DFT results

| compound | space group | system | method | remark | result |
|---|---|---|---|---|---|
| β-manganese monoboride | - | two-up, two-down spin sequence | r2SCAN meta-GGA | doubtful: it includes the strain energy of another functional's geometry | energy relative to the parallel start 133.9 meV per Mn atom |
| intermetallic YFe | P63/mmc, #194 | - | DFT (PBEsol) | - | volume 19.4 Å³/atom |